Calculated properties

crystal	symmetry	system	functional	remark	E_f [eV]
orthorhombic Cu₂MnZrS₄	Fmm2	neutral interstitial hydrogen, 32-atom supercell, referenced to the pure elements	hybrid DFT (HSE06)	doubtful: it includes the strain energy of another functional's geometry	1.14
trigonal Ca₂Au₂AsSb	P3m1	neutral calcium vacancy (site 1 of 2), 24-atom supercell, referenced to the pure elements	DFT (r2SCAN)	-	3.28
tetragonal CaLa₃In₁₂	P4/mmm	neutral lanthanum vacancy (site 1 of 2), 32-atom supercell, referenced to the pure elements	PET-OMAD-S (machine-learned potential)	-	2.40
hexagonal Ba₂NiAuAs₂	P6̄m2	neutral gold self-interstitial, 24-atom supercell, referenced to the pure elements	DFT (PBEsol)	doubtful: two programs disagree under PBEsol	0.06
Al6N2P3As	Cm	neutral Li interstitial, 36-atom cell, from the pure elements	hybrid DFT (HSE06)	doubtful: it includes the strain energy of another functional's geometry	0.65
cubic La₄PoTe₃	Pm3̄m	neutral lanthanum vacancy (next to 2 Po and 4 Te), 32-atom supercell, referenced to the pure elements	PET-MAD-S 1.6 (machine-learned potential)	-	0.93
orthorhombic Mg₃Ga₁₃	Amm2	neutral gallium vacancy (site 1 of 7), in the magnesium-rich limit, using a cell of 32 atoms	hybrid DFT (HSE06)	doubtful: it includes the strain energy of another functional's geometry	0.25
hexagonal Ti₅Ge₃N	P6₃/mcm	neutral nitrogen on the germanium site, 36-atom supercell, referenced to the pure elements	SG4	doubtful: it includes the strain energy of another functional's geometry	1.62
monoclinic Hf₃SnSe₈	P2/m	neutral tin on the selenium site (site 2 of 3), 24-atom supercell, referenced to the pure elements	r2SCAN+rVV10	doubtful: it includes the strain energy of another functional's geometry	2.02
tetragonal Ba₂SrNBi	P4/mmm	neutral interstitial lithium, 30-atom supercell, referenced to the pure elements	BEEF-vdW	doubtful: it includes the strain energy of another functional's geometry	1.02
triclinic Cd₃Hg₃S₅Se	P1	neutral cadmium vacancy (site 3 of 3), 36-atom supercell, referenced to the pure elements	hybrid DFT (HSE06)	doubtful: it includes the strain energy of another functional's geometry	4.73
monoclinic Ti₂Nb₃Ta₂C₇	Cm	neutral carbon vacancy (site 3 of 7), 42-atom supercell, referenced to the pure elements	DFT (PBEsol)	-	0.35
trigonal HfVS₄	P3̄m1	neutral hafnium on the vanadium site, 36-atom supercell, referenced to the pure elements	HSE06+D3(BJ)	doubtful: it includes the strain energy of another functional's geometry	-2.69
orthorhombic Pd₃Ag	Cmmm	neutral silver vacancy, in the silver-rich limit, using a cell of 32 atoms	DFT (r2SCAN)	-	1.33
AuGeP2	I-42d	neutral P vacancy, 32-atom cell, from the pure elements	DFT (PBEsol)	-	1.32
monoclinic Bi₂Sb₂S₃Te₃	C2/m	neutral tellurium vacancy (6-fold site), 30-atom supercell, referenced to the pure elements	HSE06+D3(BJ)	doubtful: it includes the strain energy of another functional's geometry	2.26
cubic Ta₂WRu	Fm3̄m	neutral ruthenium on the tungsten site, 32-atom supercell, referenced to the pure elements	rSCAN	doubtful: it includes the strain energy of another functional's geometry	-0.38
monoclinic Ga₃Al₃P₅As	P2	neutral arsenic on the phosphorus site (site 3 of 3), 24-atom supercell, referenced to the pure elements	hybrid DFT (HSE06)	doubtful: it includes the strain energy of another functional's geometry	0.22
tetragonal La₂Ga₂Sn	P4/mbm	neutral lanthanum on the gallium site, 30-atom supercell, referenced to the pure elements	DFT (r2SCAN)	-	2.20
YGa3Al2	P-3m1	neutral Y vacancy, 36-atom cell, from the pure elements	PET-MAD-S 1.6 (machine-learned potential)	-	3.41
BaCaLa	P4/nmm	neutral La vacancy, 24-atom cell, from the pure elements	hybrid DFT (HSE06)	doubtful: it includes the strain energy of another functional's geometry	1.65
tetragonal LaAg₂O₄	I4₁/a	neutral lanthanum vacancy, 28-atom supercell, referenced to the pure elements	DFT (PBEsol)	-	10.06
monoclinic NbMo₃As₆	Cm	neutral niobium on the arsenic site (site 6 of 6), 30-atom supercell, referenced to the pure elements	DFT (r2SCAN)	-	2.10
Zr3Ti3NiSb2	P31m	neutral Ni-on-Sb antisite, 27-atom cell, from the pure elements	optPBE-vdW	doubtful: it includes the strain energy of another functional's geometry	1.61
monoclinic HfGe₃O₈	C2/m	neutral interstitial hydrogen, 36-atom supercell, referenced to the pure elements	optB88-vdW	doubtful: it includes the strain energy of another functional's geometry	1.58
trigonal CsRhSe₂	P3̄m1	neutral rhodium self-interstitial, 36-atom supercell, referenced to the pure elements	PET-OMat-S (machine-learned potential)	-	2.18
tetragonal In₄PAs₂Sb	P4̄2m	neutral antimony on the arsenic site, 32-atom supercell, referenced to the pure elements	DFT (LDA)	doubtful: it includes the strain energy of another functional's geometry	0.13
YAuIn	P31m	neutral Au-on-In antisite, 27-atom cell, from the pure elements	r2SCAN+SOC	doubtful: it includes the strain energy of another functional's geometry	0.06
AgSn2GeAs4	I-42m	neutral Ag vacancy, 32-atom cell, from the pure elements	mBEEF	doubtful: it includes the strain energy of another functional's geometry	0.01
tetragonal Pb₇S₅Se₂	I4/mmm	neutral lead on the selenium site, 28-atom supercell, referenced to the pure elements	MS-PBEl	doubtful: it includes the strain energy of another functional's geometry	2.07
Pb2SSe	P4/nmm	neutral Se-on-S antisite, 32-atom cell, from the pure elements	hybrid DFT (HSE06)	doubtful: it includes the strain energy of another functional's geometry	-0.09
tetragonal Ti₈AlC₄	I4/m	neutral carbon vacancy, 26-atom supercell, referenced to the pure elements	PET-MAD-S 1.6 (machine-learned potential)	-	2.96